According to r2SCAN+rVV10 on rev-vdW-DF2 geometries, an ordered monolayer of the aminosilane C8H21NSi (O-H* + R-SiMe2(NMe2) → O-SiMe2R* + HNMe2, R = butyl) on OH-terminated α-Al$_{2}$O$_{3}$(0001) with a bridging OH density of 15.3 nm⁻² (2.56 molecules per nm², 2 per cell) (remark: this kind of calculation missed its lab check; such changes were mostly too negative) has a work function shift ΔΦ on coating (vacuum-level step, excluding band bending) of 0.37 eV.
According to optB88-vdW on rev-vdW-DF2 geometries, an ordered monolayer of the aminosilane C16H21NSi (O-H* + R-SiMe2(NMe2) → O-SiMe2R* + HNMe2, R = biphenyl-4-yl) on α-quartz SiO$_{2}$(0001) slab with a geminal hydroxyl coverage of 9.7 OH/nm² (2.44 molecules per nm², 2 per cell) (remark: this kind of calculation missed its lab check; such changes were mostly too negative; includes a rearrangement of the surface) has a work function shift ΔΦ on coating (vacuum-level step, excluding band bending) of -0.47 eV.
According to BEEF-vdW on rev-vdW-DF2 geometries, an ordered monolayer of the thiol C11H24OS (R-SH → RS* + ½ H2, R = 11-hydroxyundecyl) on Co(0001) (clean surface) (3.81 molecules per nm², 1 per cell) (remark: this kind of calculation missed its lab check; such changes were mostly too negative) has a work function shift relative to the uncoated surface of -2.51 eV.
At the optB88-vdW on rev-vdW-DF2 geometries level, an ordered monolayer of the thiol C8H18S (R-SH → RS* + H*, R = octyl, H* on a surface anion) on bare wurtzite ZnO(10-10) (2.98 molecules per nm², 1 per cell) (remark: this kind of calculation missed its lab check; such changes were mostly too negative) shows a work function shift ΔΦ on coating (vacuum-level step, excluding band bending) of -1.21 eV.
According to optB88-vdW on rev-vdW-DF2 geometries, an ordered monolayer of the thiol C4H10S (R-SH → RS* + ½ H2, R = butyl) on Cu(100) (clean surface) (5.26 molecules per nm², 2 per cell) (remark: this kind of calculation missed its lab check; without the metal adatoms that real thiolates bind; such changes were mostly too negative; noisy by about 0.05 eV) has a work function shift relative to the uncoated surface of -1.81 eV.
According to BEEF-vdW on rev-vdW-DF2 geometries, an ordered monolayer of the thiol C11H22S (R-SH → RS* + H*, R = undec-10-enyl, H* on a surface anion) on bare anatase TiO2(101) (5.17 molecules per nm², 2 per cell) (remark: this kind of calculation missed its lab check; such changes were mostly too negative; protons moved, so the layer isn't quite the equation's product) has a work function shift ΔΦ on coating (vacuum-level step, excluding band bending) of -1.01 eV.
At the r2SCAN+rVV10 on rev-vdW-DF2 geometries level, an ordered monolayer of the thiol C10H5F17S (R-SH → RS* + ½ H2, R = 1H,1H,2H,2H-perfluorodecyl) on Ta(110) (clean surface) (3.26 molecules per nm², 1 per cell) (remark: this kind of calculation missed its lab check; such changes were mostly too negative) shows a work function shift relative to the uncoated surface of -0.25 eV.
At the rev-vdW-DF2 level, an ordered monolayer of the thiol C6HF5S (R-SH → RS* + H*, R = pentafluorophenyl, H* on a surface anion) on bare Cu2O(111) (2.15 molecules per nm², 2 per cell) (remark: this kind of calculation missed its lab check; such changes were mostly too negative; a non-stoichiometric surface may be more stable; includes a rearrangement of the surface) shows a work function shift ΔΦ on coating (vacuum-level step, excluding band bending) of -0.07 eV.
According to BEEF-vdW on rev-vdW-DF2 geometries, an ordered monolayer of the alkyne C20H38 (R-C≡CH → RCC* + ½ H2, R = octadecyl) on Ru(0001) (clean surface) (4.54 molecules per nm², 2 per cell) (remark: this kind of calculation missed its lab check; such changes were mostly too negative) has a work function shift relative to the uncoated surface of -1.21 eV.
At the optB88-vdW on rev-vdW-DF2 geometries level, an ordered monolayer of the carboxylic acid C9H18O2 (R-COOH → RCOO* + ½ H2, R = octyl) on bare Mo(110) (4.09 molecules per nm², 2 per cell) (remark: this kind of calculation missed its lab check; such changes were mostly too negative; noisy by about 0.05 eV; a carboxylate has bent over, and binds through its carbon too) shows a work function shift relative to the uncoated surface of -0.74 eV.
At the optB88-vdW on rev-vdW-DF2 geometries level, an ordered monolayer of the sulfonic acid C18H38O3S (R-SO3H → RSO3* + H*, R = octadecyl, H* on a surface anion) on bare monoclinic WO$_{3}$(001) substrate (1.84 molecules per nm², 1 per cell) (remark: this kind of calculation missed its lab check; such changes were mostly too negative; protons moved, so the layer isn't quite the equation's product) shows a work function shift ΔΦ on coating (vacuum-level step, excluding band bending) of -0.47 eV.
According to rev-vdW-DF2, an ordered monolayer of the carboxylic acid C13H23F3O2 (R-COOH → RCOO* + H*, R = 12,12,12-trifluorododecyl, H* on a surface anion) on bare monoclinic HfO$_{2}$(-111) substrate (4.58 molecules per nm², 2 per cell) (remark: this kind of calculation missed its lab check; such changes were mostly too negative) has a work function shift ΔΦ on coating (vacuum-level step, excluding band bending) of 1.25 eV.
At the optB88-vdW on rev-vdW-DF2 geometries level, an ordered monolayer of the thiol C10H5F17S (R-SH → RS* + ½ H2, R = 1H,1H,2H,2H-perfluorodecyl) on Au(111) (clean surface) (3.43 molecules per nm², 1 per cell) (remark: this kind of calculation missed its lab check; without the metal adatoms that real thiolates bind; such changes were mostly too negative; noisy by about 0.05 eV; without the herringbone reconstruction) shows a work function shift relative to the uncoated surface of -0.09 eV.
At the BEEF-vdW on rev-vdW-DF2 geometries level, an ordered monolayer of the thiol C4H10S (R-SH → RS* + ½ H2, R = butyl) on Pt(111) (clean surface) (4.28 molecules per nm², 2 per cell) (remark: this kind of calculation missed its lab check; such changes were mostly too negative) shows a work function shift relative to the uncoated surface of -2.07 eV.
At the BEEF-vdW on rev-vdW-DF2 geometries level, an ordered monolayer of the thiol C12H23F3S (R-SH → RS* + ½ H2, R = 12,12,12-trifluorododecyl) on W(110) (clean surface) (4.72 molecules per nm², 1 per cell) (remark: this kind of calculation missed its lab check; such changes were mostly too negative) shows a work function shift relative to the uncoated surface of -0.67 eV.
According to optB88-vdW on rev-vdW-DF2 geometries, an ordered monolayer of the phosphonic acid C4H11O3P (R-PO(OH)2 → RPO3H* + ½ H2, R = butyl) on Ag(111) (clean surface) (3.47 molecules per nm², 1 per cell) (remark: this kind of calculation missed its lab check; such changes were mostly too negative; noisy by about 0.05 eV) has a work function shift relative to the uncoated surface of -0.58 eV.